At the r2SCAN with HSE06 band edges level, the point defect Ni(i) in monoclinic HfO2 (P2_1/c, #14) (remark: a lower state may be missing; less sure for a partly filled d or f shell; the host's gap may be too narrow) shows a transition level above valence band (+3/+2) of 0.68 eV, a transition level below conduction band (+3/+2) of 5.00 eV, a transition level above valence band (+2/+1) of 2.71 eV, a transition level below conduction band (+2/+1) of 2.98 eV, a transition level above valence band (+1/0) of 3.97 eV and a transition level below conduction band (+1/0) of 1.71 eV.

At the DD-r2SCAN level, the Al(Hf)–H(i) center in ordered Hf0.5Zr0.5O2 (Pc, #7) (an ordered alloy, in its lowest form at each charge) (remark: not checked against measurements) shows a transition level above valence band (0/-2) of 4.79 eV, a pressure coefficient of the transition level's height above the valence band (0/-2) of 8 meV/GPa and a pressure coefficient of the transition level's depth below the conduction band (0/-2) of 6 meV/GPa.

According to r2SCAN+rVV10 with spin–orbit coupling, Os substituting for W in free-standing monolayer 2H-WS2 (remark: such values missed their lab check) has a transition level above valence band (+2/+1) of -0.33 eV, a transition level below conduction band (+2/+1) of 2.04 eV, a transition level relative to the vacuum level (+2/+1) of -6.06 eV, a transition level above valence band (+1/0) of 0.54 eV, a transition level below conduction band (+1/0) of 1.17 eV and a transition level relative to the vacuum level (+1/0) of -5.18 eV.

According to r2SCAN+rVV10 with spin–orbit coupling, La substituting for Mo in free-standing monolayer 2H-MoS2 (remark: such values missed their lab check) has a transition level above valence band (+1/0) of -0.12 eV, a transition level below conduction band (+1/0) of 1.85 eV, a transition level relative to the vacuum level (+1/0) of -6.24 eV, a transition level above valence band (0/-1) of 0.81 eV, a transition level below conduction band (0/-1) of 0.92 eV and a transition level relative to the vacuum level (0/-1) of -5.32 eV.

According to G0W0 from r2SCAN + r2SCAN relaxation energies, the point defect Al(i) in diamond (C) (remark: a lower state may be missing; the host's gap may be too narrow; not converged with the cell's size; not checked against measurements) has a transition level above valence band (+1/0) of 2.45 eV.

At the DD-PBE0 on r2SCAN geometries level, interstitially incorporated Al in amorphous Si4O5N2 (mean over cells' lowest sites) (remark: not checked against measurements; a learned potential made the glass) shows a transition level above valence band (+3/+1) of 1.91 eV.

According to r2SCAN meta-GGA, one Mg atom dissolved in the fluorosilicate dielectric (SiOF) with 7% F (mean over cells' lowest sites) (remark: not checked against measurements; the glass is a bond-switching model) has a transition level above valence band (+2/0) of 3.71 eV.

At the G0W0 from r2SCAN + r2SCAN relaxation energies level, the point defect Mo(Pb) in Pb2ZrTiO6 (R3m, #160) (on the 3a site with 9 O neighbours at a mean 2.77 Å) (remark: a lower state may be missing; less sure for a partly filled d or f shell; the carriers may be the host's own; a charge may not be stable; the host's gap is unsure; not converged with the cell's size; not checked against measurements) shows a transition level above valence band (-3/-4) of 3.58 eV.

At the HSE06 hybrid DFT level, selenium ad-atom on a free-standing InSe sheet one layer thick (remark: the defect holds the carrier little better than the perfect sheet does; the same atoms are lower as another defect; such values missed their lab check) shows a transition level above valence band (+2/+1) of -0.59 eV, a transition level below conduction band (+2/+1) of 2.85 eV and a transition level relative to the vacuum level (+2/+1) of -7.02 eV.

According to HSE06 hybrid DFT, Pt on Ga's site in zinc-blende GaAs (F-43m) (net spin 1 μB at charge 0 and 0 μB at charge -1) (remark: the spin is unsure) has a transition level above valence band (0/-1) of 0.70 eV and a transition level below conduction band (0/-1) of 0.65 eV.

At the r2SCAN with HSE06 band edges level, interstitial W in Si2ON2 (Cmc21) (remark: a lower state may be missing; spin-orbit coupling matters here, and is left out; less sure for a partly filled d or f shell; an unsure finite-size correction; the host's gap may be too narrow) shows a transition level above valence band (+3/+2) of 1.46 eV, a transition level below conduction band (+3/+2) of 5.15 eV, a transition level above valence band (-2/-3) of 5.62 eV and a transition level below conduction band (-2/-3) of 1.00 eV.

At the DD-RSH-CAM level, the point defect Mo(Al) in alpha-Al2O3 (R-3c, #167) (remark: less sure for a partly filled d or f shell; the host's gap may be too wide) shows a transition level above valence band (+3/+2) of 2.25 eV, a transition level below conduction band (+3/+2) of 7.73 eV, a transition level above valence band (+2/+1) of 3.13 eV, a transition level below conduction band (+2/+1) of 6.85 eV, a transition level above valence band (+1/0) of 4.41 eV and a transition level below conduction band (+1/0) of 5.57 eV.